Calculations on a Ga-for-Pb substitution in PbZnSe₂ (P6₃mc) (1 out of 8) with HSE06 yield a calculated widest gap near the Fermi level of 0.823 eV, a calculated gap between filled and empty levels of 0.823 eV, a net spin moment of the cell of 1 μB and a largest spin moment on one atom of 0.298 μB.
With optB88-vdW, we obtain for Cd substituting for Au in Zr2PdAu (P4/mmm) (1 in 8) (remark: doubtful: it includes the strain energy of another functional's geometry) a substitution energy of 1.1 eV.
With PBEsol, we obtain for Ti₂CSb (P6₃/mmc) a density of states within about 0.2 eV of the Fermi level of 0.666 states/eV per atom, a shear modulus (Hill average) of 62.94 GPa, a Young's modulus (Hill average) of 165.8 GPa, an elastic constant C11 of 217.9 GPa, an elastic constant C12 of 152.0 GPa and an elastic constant C13 of 92.77 GPa.
With CHGNet 0.3.0 (machine-learned potential), we obtain for RuCoPbO₆ (P312) a lowest optical phonon at the zone centre (negative if imaginary) of 25.32 cm⁻¹.